Calculated properties

crystal  symmetry  theory  remark  E_form [eV/atom]
Sn2GeSi  R3m  GGA-PBEsol  -  0.07
orthorhombic NaLaAl2Ge2  Pmm2  LDA  doubtful: it includes the strain energy of another functional's geometry  -0.34
rhombohedral Zr4TiN5  R-3m  SCAN  doubtful: it includes the strain energy of another functional's geometry  -1.97
hexagonal Sc2SSe2  P-6m2  GGA-PBE  -  -1.53